DFT results

The reaction SiH2Cl* → SiH2* + Cl* (decomposition of an adsorbed fragment; the group's Cl moves to a surface Si atom that is three or more bonds from its site, and its Si atom bonds to a surface Si atom that is two bonds from its site) at the two atoms of one dimer (Si-SiH2Cl and Si-Cl) on otherwise clean Si(001)-(2×1) surface (periodic surface cell, 2.36 nm²) was studied in transition-state theory on rev-vdW-DF2//r²SCAN+rVV10 (remark: r2SCAN+rVV10 missed its lab check on barriers; a state with two lone dangling bonds may have a lower, spin-polarized form; the reference surface relaxed to a lower form), where its log10(k/s⁻¹) at 400 °C equals 8.1 and its log10(k/s⁻¹) at 600 °C equals 9.0.
The etch step (*O)3Si(CH3) + HCl(g) → (*O)3SiCl + CH4(g) (HCl replacing CH3) on α-cristobalite SiO2(101) surface with 4.9 single silanols/nm² (supercell cross-section 1.63 nm²) was studied in transition-state theory on r²SCAN+rVV10 (remark: this method missed its lab check on barriers), where its log10 of the elementary-step rate constant in s⁻¹ from the adsorbed state at T = 25 °C equals -22.2, its log10 of the elementary-step rate constant in s⁻¹ from the adsorbed state at T = 250 °C equals -7.3 and its log10 of the elementary-step rate constant in s⁻¹ from the adsorbed state at T = 600 °C equals 0.6.
The etch step (*Ge)SiF3 + HF(g) + H2O(g) → *GeH + H2O(g) + SiF4(g) (HF breaking the last Si-Ge back bond, with H2O as the proton's relay) on Ge(111) with a monolayer of H (one on each outermost Ge atom) (supercell cross-section 1.25 nm²) was studied in transition-state theory on HSE06-D3(BJ)//r²SCAN+rVV10 with a ωB97M-V cluster correction (remark: r2SCAN+rVV10 missed its lab check on barriers; other bonds change too), where its log10 of the elementary-step rate constant in s⁻¹ from the adsorbed state at T = 25 °C equals -8.4, its log10 of the elementary-step rate constant in s⁻¹ from the adsorbed state at T = 250 °C equals -0.2 and its log10 of the elementary-step rate constant in s⁻¹ from the adsorbed state at T = 600 °C equals 4.2.
The etch step (*N)2(*NH)Ge(NH2) + HCl(g) → (*N)2(*NH)GeCl + NH3(g) (HCl replacing NH2; Ge in place of the reacting Si atom) on NH2/NH-terminated β-Si3N4(0001) (6.0 NH2/nm², 6.0 NH/nm²) (supercell cross-section 1.50 nm²) was studied in transition-state theory on HSE06-D3(BJ)//r²SCAN+rVV10 (remark: r2SCAN+rVV10 missed its lab check on barriers; a higher saddle may lie on the way; a proton is already shared or passed in the adsorbed state; the saddle covers only a later part of the step), where its log10 of the elementary-step rate constant in s⁻¹ from the adsorbed state at T = 25 °C equals -10.8, its log10 of the elementary-step rate constant in s⁻¹ from the adsorbed state at T = 250 °C equals -0.6 and its log10 of the elementary-step rate constant in s⁻¹ from the adsorbed state at T = 600 °C equals 4.9.